Simulation summary

Task: estimate the RPBE ΔSCF on r²SCAN+rVV10 geometries result for a surface Co atom (bonded to 7 Si, and to Ti of the adsorbate; 0.4 Å below the adsorbate-free surface's top heavy atom) beside intact adsorbed TiCl4 on CoSi2(111) without adsorbates, its outer trilayer consisting of one Co plane between two Si planes (at a coverage of 0.91/nm²) (remark: its lab check passed, but had no case like this; at best metastable, as a reacted form is lower).
Answer: Co 2p3/2 relative binding energy (substrate line set to zero) 0.19 eV

Task: estimate the RPBE ΔSCF on r²SCAN+rVV10 geometries result for a surface Co atom (bonded to 9 Co, and to O of the adsorbate; 0.1 Å above the adsorbate-free surface's top heavy atom; one of 3 alike) beside reacted N2O (split into N2 (on Co) and O (on Co)) on clean Co(0001) (at a coverage of 1.19/nm²) (remark: other products may be lower; about the mean of a spin-split line).
Answer: Co 2p3/2 relative binding energy (substrate line set to zero) 0.01 eV